* Hf2SnSe4Te2 (space group P3m1, no. 156): rVV10 B0 31 GPa
* MgTlO6Br (space group P312): vdW-DF-cx (remark: without LO-TO splitting) highest Γ-point phonon frequency 591 1/cm